Computed values

RPBE-D3//r²SCAN+rVV10 predicts that SiH$_4$ on the clean wurtzite ZnO(10$\bar{1}$0) surface (intact molecule, surface coverage 0.75 nm^-2) (remark: not checked against measurements; at best metastable, as a reacted form is lower in r2SCAN+rVV10) has an adsorption energy E$_{ads}$ (negative = exothermic) of -0.53 eV.
r²SCAN+rVV10 predicts that a cluster of 5 Co atoms on the bare MgO(100) surface (not reacted with the substrate) (remark: this method missed its lab check; the flat form isn't level) has an energy of the heaped or upright form less the flat-lying form of -1.26 eV.
ωB97M(2)//PBE0-D3(BJ) gives the gas-phase reaction Nb2(CH3O)10 → 2 Nb(CH3O)5 (remark: not checked against measurements) a ΔH$_{diss}$ at 298 K of 152.3 kJ/mol.
PBEsol predicts that the band of the Si-H stretch of SiH bonded to Ge and two Si (one mode per cell) at the reacting site after the step H* + H* → H2(g) (at two bonded surface atoms (Si-H and Ge-H)) on H-covered Si(110) surface (supercell cross-section 1.3 nm²) (remark: not checked against measurements; the product may have lower forms; rough, from few k-points) has a sum of the two in-plane components of the infrared intensity per cell of 61 km/mol.
harmonic transition-state theory on RPBE//rev-vdW-DF2 gives surface decomposition of SiI$_3$CH$_2$CHCH$_2$* to SiI$_2$CH$_2$CHCH$_2$* + I* on the Si termination of NiSi$_2$(111) a log10 of the reverse reaction rate per site in s⁻¹ at unit coverages and 300 °C of -1.7 and a log10 of the reaction probability per incident gas molecule at 300 °C of -14.7.
transition-state theory on HSE06-D3(BJ)//r²SCAN+rVV10 gives the reaction N-H* + hexyne → N-(hexyne·H)* (hexyne = 3-hexyne) on AlN(0001) surface terminated by NH$_2$ on three quarters of the top Al and by NH$_3$ on the remaining quarter (1.00 nm² periodic slab, gas held at 10 Pa) (remark: r2SCAN+rVV10 missed its lab check on sticking probabilities; a higher saddle may lie on the way; a lower path may exist; the polar slab has an unscreened field) an activation energy for reaction out of the adsorbed state from the Arrhenius equation at 250 °C of 1.94 eV, a lg(k/s⁻¹) for the reaction starting from the adsorbed state, 250 °C of -7.4, a base-10 logarithm of the reverse rate coefficient in s⁻¹ at 250 °C of -4.4 and a log10 of the site-normalized forward reaction rate in s⁻¹ at 250 °C, treating the reaction as irreversible of -15.4.
rev-vdW-DF2 gives the Al(CH$_3$CH(CH$_2$)CH$_3$)Br fragment adsorbed on the aluminum-terminated (110) surface of Al$_3$Ti a d$_{min}$(Al–Ti), adsorbate Al to surface Ti of 2.68 angstrom, a shortest bond from adsorbate Al to surface Al of 2.83 angstrom, a d$_{min}$(Br–Al), adsorbate Br to surface Al of 2.57 angstrom, an intra-adsorbate Al–Br bond length of 2.57 angstrom, an intra-adsorbate Al–C bond length of 1.99 angstrom and a longest C-C bond length in the adsorbate of 1.54 angstrom.
HSE06 (partly with r²SCAN force constants) + T-matrix and Boltzmann transport gives Se incorporated on the Ge sublattice (Se$_{\mathrm{Ge}}$) in zincblende GeSi in F$\bar{4}$3m (ordered structure, charge state +1, 1 unpaired electron, free-carrier scattering neglected) (remark: the same calculation in r2SCAN missed its lab check on dopants that give free carriers; leaves out scattering by the defect's spin or reorientation; from a small supercell, whose images affect the defect strongly; the real, disordered material conducts heat much less well) a phononic thermal conductivity at 300 K with 1 × 10¹⁷ defects per cubic centimeter of 132 W m⁻¹ K⁻¹, a lattice component of the thermal conductivity at 300 K with 1 × 10¹⁸ defects per cm³ of 124 W m⁻¹ K⁻¹, a phononic thermal conductivity at 300 K with 1 × 10¹⁹ defects per cubic centimetre of 90.8 W m⁻¹ K⁻¹, a phonon thermal conductivity at 300 K and a defect density of 1 × 10²⁰ cm⁻³ of 42.2 W m⁻¹ K⁻¹ and a lattice thermal conductivity at 300 K for a defect concentration of 1 × 10²¹ cm⁻³ of 14.0 W m⁻¹ K⁻¹.
ωB97X-D3(BJ) predicts that the gas-phase abstraction TiCpCl3 + H → TiCpCl2 + HCl has a q_Ti (Hirshfeld, product 1) of 0.36 e, a length of the newly formed H–Cl bond in the second product of 1.28 angstrom and a H–Cl Mayer bond order in the second product (new bond) of 0.99.
r2SCAN predicts that interstitial H at the interface between SiO$_2$ and Si$_{0.5}$Ge$_{0.5}$(001) strained to the Si lattice (within amorphous SiO$_2$, 5.6 Å off interface 1, attached to 1 O in charge state q = +1, to 1 Si in charge state q = -1) (remark: one site in one model; one charge is only metastable; its depth differs with its charge; the same calculation in HSE06 missed its lab check) has an energy of the 0/-1 transition level relative to the valence-band edge of Si$_{0.5}$Ge$_{0.5}$ of -0.46 eV.
ωB97M-V//ωB97X-D3(BJ) gives the gas-phase dissociation GeMe2(vinyl)⁻ → GeMe2 + C2H3⁻ (remark: not checked against measurements; a structure keeps a stray imaginary mode) a dissociation energy D_0 of 3.05 eV.
r²SCAN+rVV10 on rescaled r²SCAN geometries gives one H atom captured by the Ti monovacancy in TiAl in P4/mmm (remark: not checked against measurements; run without spin, though r2SCAN would give the crystal moments) a log10 of the vacancy concentration per host atom required to trap 50% of the H at 100 °C of -3.9, a log10 of the vacancy concentration per host atom required to trap 50% of the H at 400 °C of -2.6 and a log10 of the vacancy concentration per host atom required to trap 50% of the H at 800 °C of -2.0.
PBE0-D3(BJ)//ωB97X-D3(BJ) gives the gas-phase oxidative addition of SiH$_2$Cl$_2$ to Co(CO)$_3$ to form CoH(SiHCl$_2$)(CO)$_3$ (remark: the same calculation in ωB97M-V missed its lab check on transition metals' reaction enthalpies; the bond is only partly broken in the product) a molar reaction enthalpy Δ$_r$H at T = 298 K of -63.2 kJ/mol.
ωB97M-V//ωB97X-D3(BJ) gives the process e⁻ + GeF(OH)$_2$ → GeF(OH) + OH⁻ (dissociative attachment, gas phase) (remark: not checked against measurements) an E$_{th}$ (thermochemical, 0 K) of 0.18 eV.
r2SCAN gives an In atom (with a share of the trapped electrons; neighbours O at 2.10, 2.30 and 2.33 Å; nearest metal Zn at 2.58 Å; 3.13 Å from the defect) at interstitial H (charge -1; as a hydroxyl; nearest metals Zn at 2.3 Å, Zn at 2.4 Å, Zn at 2.5 Å, In at 2.8 Å and Zn at 3.0 Å) in In-Zn-O in the amorphous phase (In:Zn at. ratio 1:2) (remark: a learned potential made the glass; metals trap two of the electrons, and in HSE06 such forms are almost never as stable as charge +1) a change in s-orbital occupation in the atomic sphere relative to the same atom in the defect-free structure of 0.18.
HSE06 on r²SCAN geometries gives an In atom (bonded to 5 O at 2.11 to 2.21 Å) in amorphous mixed oxide of indium, gallium and zinc in the atomic proportions 10:1:1 (quenched structure 4, no defects) (remark: such values missed their lab check, which had only other elements; a learned potential made the glass; the sign means little, as η is near 1) a nuclear quadrupole interaction constant C_Q(¹¹⁵In) of -262 MHz.
r²SCAN+rVV10 predicts that single Au atom on Se-deficient freestanding monolayer 1H-WSe$_2$, two neighbouring Se atoms removed from the top surface (TS for passing through the sheet) has an out-of-plane position relative to the sheet centre plane of -1.81 angstrom, a net atomic charge of Au from Bader analysis of -0.26 e, a Hirshfeld-partitioned spin magnetization on Au of 0.07 Bohr magnetons, a net spin moment of 1 Bohr magnetons, a r$_{min}$(Au–Se) of 2.33 angstrom and a r$_{min}$(Au–W) of 2.64 angstrom.
HSE06 gives Sb incorporated on the Al sublattice (Sb$_{\mathrm{Al}}$) in α-AlF$_3$ (remark: a further charge may be stable) a highest stable charge state of 2 e.
HSE06 on r²SCAN geometries gives an O atom (bonded to 3 Ga; 2.89 Å from the defect) at interstitial H (charge -1; as H on metal; nearest metals Ga at 1.6 Å, Ga at 2.8 Å, Ga at 2.9 Å, Ga at 3.0 Å and Ga at 3.2 Å) in Ga$_2$O$_3$ (amorphous) (remark: such values missed their lab check; a learned potential made the glass; usually not the lowest form at this charge) a nuclear quadrupole coupling constant C_Q of ¹⁷O of 5.01 MHz.
HSE06//r²SCAN+rVV10 predicts that the reaction O(surface) + Cl2(g) → 2 Cl(surface) + 1/2 O2(g) on siloxane-bridged (0001) surface of α-quartz SiO$_2$, initially bare, after substitution of 2 Cl for each of 3.5 O atoms per nm² (1.44 nm^2 surface supercell) (remark: not checked against measurements; a rebuilt layer, which a real surface needn't reach) has a mean energy of reaction for building up this coverage from zero of 0.87 eV.
r²SCAN-D4/SMD//B3LYP-D4 with no outer waters gives the aqueous conversion of [MoO3(H3SiO4)2(H2O)]²⁻ (distorted octahedral, singlet, ligand bound by 2 O, protonated at O ×6) to [MoO3(H3SiO4)2]²⁻ (trigonal bipyramidal, singlet, ligand bound by 2 O, protonated at O ×6) (balanced by liquid water; ligand, in any protonation state: silicate) (remark: not checked against measurements) a ΔG° at 25 °C of -0.5 kJ/mol.
r2SCAN predicts that the nearest metal to an H on metal at an O vacancy holding two H (charge +2) in amorphous InGaZnO4 of low density (5.53 g/cm³) (remark: such values missed their lab check; a learned potential made the glass; some sites include a lasting rearrangement of the glass) has a mean absolute ⁷¹Ga quadrupolar coupling constant C_Q over 4 sites where that atom is Ga of 12.3 MHz, a magnitude of the weakest ⁷¹Ga NMR quadrupolar coupling C_Q among 4 such Ga sites of 7.5 MHz, a largest magnitude of the ⁷¹Ga quadrupole coupling constant C_Q over 4 sites where the metal is Ga of 15.5 MHz and a standard deviation (1σ) of the magnitude of the ⁷¹Ga quadrupolar coupling constant C_Q over 4 sites where that atom is Ga of 3.4 MHz.
rev-vdW-DF2 with spin-orbit coupling gives a 3-monolayer-thick WSe$_2$ film stacked as AbA BaB AbA (anion positions in capital letters, lowest atomic plane first) (remark: not checked against measurements) a VBM at K relative to the vacuum level above of -5.081 eV, a VBM weight on layer 1 from the bottom of 48 %, a VBM weight on layer 2 from the bottom of 4 %, a VBM weight on layer 3 from the bottom of 48 %, an E$_C$ − E$_{vac}$,top at 0.53 of the Γ→K path of -4.034 eV and a layer-resolved CBM weight (layer 1, numbered bottom to top) of 18 %.
scalar-relativistic PBE0 predicts that an isolated pair of neutral Rh and Sb atoms (lowest electronic state found, head-on collision, by centre-of-mass energy) (remark: not checked against measurements) has a minimum internuclear distance at a collision energy of 1000 eV of 0.711 angstrom and a minimum internuclear distance at a collision energy of 3000 eV of 0.514 angstrom.
RPBE predicts that the L12 Al3Sc(111) / CsCl-type RhAl(110) junction (bottom-up sequence, lattice matching 5:12 (surface cells), largest strain 1.5%, in-plane rotation of close-packed rows 19° per successive crystal) (remark: the same calculation in r2SCAN missed its lab check; an idealized interface) has a work of adhesion (W$_{adh}$) between the lower Al$_3$Sc slab and the upper RhAl slab of 2.07 J/m².
r2SCAN gives oxygen vacancy near the a-Al$_2$O$_3$/a-SiO$_2$ interface (at a depth of 0.5 Å in amorphous SiO$_2$ from interface 1, with 1 Al and 1 Si nearest neighbors) (remark: one site in one model; a metastable level in HSE06; the same calculation in HSE06 missed its lab check) a (+2/+1) charge transition level above the a-Al$_2$O$_3$ VBM of 1.63 eV and a (+1/0) charge transition level above the a-Al$_2$O$_3$ VBM of 0.70 eV.
PBE0-D3(BJ)//ωB97X-D3(BJ) gives Br⁻ formation via the gas-phase ion-pair process YBr + e → Br⁻ + Y⁺ + e (remark: not checked against measurements; a ground state's spin is unsure) an E$_{th}$ (thermochemical, 0 K) of 7.44 eV.
r2SCAN predicts that an O atom (bonded to 4 Zn; 2.34 Å from the defect) at an O vacancy (charge 0; the missing O was bonded to 4 Zn; nearest metals Zn at 1.5 Å, Zn at 1.6 Å, Zn at 2.3 Å, Zn at 2.4 Å and Zn at 3.6 Å) in Ga-Zn-O in the amorphous phase (Ga:Zn at. ratio 1:5) (remark: not checked against measurements; a learned potential made the glass; with the core hole its sign may differ) has a ΔE$_B$(O 1s, initial state) with respect to the pristine-film O average of 0.27 eV and an initial-state oxygen 1s core-electron binding energy minus that of the same atom without the defect of 0.10 eV.
r²SCAN on r²SCAN+rVV10 geometries gives Ta-doped 2H-MoTe$_2$ (P63/mmc) with 3.12% of Mo sites substituted (4.1×10²⁰ cm⁻³) (layered bulk, neutral dopants in a periodic supercell, undoped r2SCAN+rVV10 lattice parameters, without SOC) (remark: the same calculation in HSE06 missed its lab check) a computed doping-induced change in the separation of the host-like conduction and valence band edges of -0.017 eV.
PBE0-D3(BJ) predicts that the gas-phase reaction V(NEt2)4 → V(NHEt)(NEt2)3 + C2H4 has an absolute wavenumber of the transition state's imaginary normal mode of 815 1/cm, a r‡(C···H), breaking of 1.735 angstrom, a r‡(N···C), breaking of 1.535 angstrom and a length of the incipient N-H bond at the first-order saddle point of 1.139 angstrom.
LDA gives polar o-Hf$_{0.5}$Zr$_{0.5}$O$_2$ with 3.12% of the cations replaced by Ge (zero stress, single Zr$_{16}$Hf$_{15}$GeO$_{64}$ SQS, single domain, axis 1 ∥ long axis, axis 3 ∥ P (fluorite reference)) (remark: not checked against measurements) a piezoelectric tensor component e$_{33}$ of -1.67 C m⁻², a piezoelectric tensor component e$_{31}$ of -1.45 C m⁻², a piezoelectric tensor component e$_{32}$ of -1.60 C m⁻², a piezoelectric tensor component e$_{15}$ of -0.21 C m⁻² and a piezoelectric tensor component e$_{24}$ of 0.79 C m⁻².
RPBE//rev-vdW-DF2 predicts that a layer of adsorbed CHC on silicon-terminated Mo$_5$Si$_3$ (110) (cell cross-section 1.01 nm^2) (remark: not checked against measurements; the surface itself rearranges) has an average formation energy per adsorbed species at 7.0 per square nanometre, relative to CH$_4$ and H$_2$ in the gas phase of 4.04 eV, an average formation energy per adsorbed species at 8.0 per square nanometre, relative to CH$_4$ and H$_2$ in the gas phase of 4.11 eV, an average formation energy per adsorbed species at 9.0 per square nanometre, relative to CH$_4$ and H$_2$ in the gas phase of 4.19 eV, an average formation energy per adsorbed species at 9.9 per square nanometre, relative to CH$_4$ and H$_2$ in the gas phase of 4.30 eV and an average formation energy per adsorbed species at 11.9 per square nanometre, relative to CH$_4$ and H$_2$ in the gas phase of 4.55 eV.